Calculations on B on Mg's site next to a vacancy of O in MgO [Fm-3m] (charge +2, spin 1/2, about Cs symmetry, nucleus: Mg with 5 O at 2.03 to 2.21 Å, 3.05 Å from the atom with the most spin, mean of 2 alike) with r²SCAN on HSE06 geometries yield a quadrupole coupling eQVzz/h of ²⁵Mg of -6.43 MHz and a net spin on the atom (in its Voronoi cell) of 0.145 electrons.